DFT results

DFT (r2SCAN) predicts that monoclinic MnAu6Zn in No. 12 has a density of 16.04 g cm⁻³, an energy above the convex hull of competing phases of 20 meV/atom, an energy of cohesion of 3.33 eV atom⁻¹ and a DOS at the Fermi level of 0.26 per eV per atom.
DFT (r2SCAN) predicts that BaLa3As3S in P4/nmm has a density of 5.51 g cm⁻³, an energy above the convex hull of competing phases of 9 meV/atom and an energy of cohesion of 5.15 eV atom⁻¹.
DFT (r2SCAN) gives orthorhombic Si3N4 in No. 62 a density of 3.92 g cm⁻³, an energy above the convex hull of competing phases of 315 meV/atom and an energy of cohesion of 5.70 eV atom⁻¹. Measurements on Si3N4 (hexagonal) find a density of 3.2 g/cm³ (293 K) and a cohesive energy of 5.93 eV per atom (atomization energy from thermochemical data at 298 K).
DFT (r2SCAN) gives monoclinic AlHf3N5 in No. 12 a density of 9.40 g cm⁻³, an energy above the convex hull of competing phases of 19 meV/atom and an energy of cohesion of 6.98 eV atom⁻¹.
r2SCAN+rVV10 predicts that InGeSb in P3 has a density of 5.62 g cm⁻³, an energy above the convex hull of competing phases of 46 meV/atom, an energy of cohesion of 3.26 eV atom⁻¹ and a DOS at the Fermi level of 0.06 per eV per atom.
DFT (r2SCAN) gives orthorhombic HfV2Co in No. 51 a density of 9.65 g cm⁻³, an energy above the convex hull of competing phases of 53 meV/atom, an energy of cohesion of 5.26 eV atom⁻¹ and a DOS at the Fermi level of 1.02 per eV per atom.
r2SCAN+rVV10 predicts that trigonal LaAlSiS5 in No. 144 has a density of 3.23 g cm⁻³, an energy above the convex hull of competing phases of 71 meV/atom and an energy of cohesion of 4.96 eV atom⁻¹.
DFT (r2SCAN) gives CuV4O10 in C2/m a density of 3.94 g cm⁻³, an energy above the convex hull of competing phases of 7 meV/atom, an energy of cohesion of 5.73 eV atom⁻¹ and a DOS at the Fermi level of 0.18 per eV per atom.
DFT (r2SCAN) gives orthorhombic MgMnB4 in No. 55 (nonmagnetic calculation) a density of 3.96 g cm⁻³, an energy of cohesion of 5.19 eV atom⁻¹ and a DOS at the Fermi level of 0.313 per eV per atom.
DFT (r2SCAN) predicts that tetragonal Ba2Mn2Ni5ZnGe2As2 in No. 139 has a density of 6.61 g cm⁻³, an energy above the convex hull of competing phases of 84 meV/atom, an energy of cohesion of 4.01 eV atom⁻¹ and a DOS at the Fermi level of 0.59 per eV per atom.
DFT (r2SCAN) gives orthorhombic Mo3N4 in No. 60 a density of 7.51 g cm⁻³, an energy of cohesion of 5.71 eV atom⁻¹ and a DOS at the Fermi level of 0.013 per eV per atom.
r2SCAN+rVV10 gives triclinic Cu2SnTaTe5 in No. 2 a density of 6.84 g cm⁻³, an energy above the convex hull of competing phases of 56 meV/atom, an energy of cohesion of 3.86 eV atom⁻¹ and a DOS at the Fermi level of 0.21 per eV per atom.
r2SCAN+rVV10 gives CsZr2F9 in I-42m a density of 3.84 g cm⁻³ and an energy of cohesion of 5.65 eV atom⁻¹.
r2SCAN+rVV10 predicts that Ir3BSb in P21/m has a density of 15.38 g cm⁻³, an energy above the convex hull of competing phases of 137 meV/atom, an energy of cohesion of 6.48 eV atom⁻¹ and a DOS at the Fermi level of 0.47 per eV per atom.
DFT (r2SCAN) gives tetragonal Cu2ZrGeO6 in No. 139 a density of 5.21 g cm⁻³, an energy above the convex hull of competing phases of 361 meV/atom, an energy of cohesion of 5.07 eV atom⁻¹ and a DOS at the Fermi level of 0.39 per eV per atom.
r2SCAN+rVV10 predicts that Al2CO5 in P2 has a density of 2.92 g cm⁻³, an energy above the convex hull of competing phases of 64 meV/atom and an energy of cohesion of 6.24 eV atom⁻¹.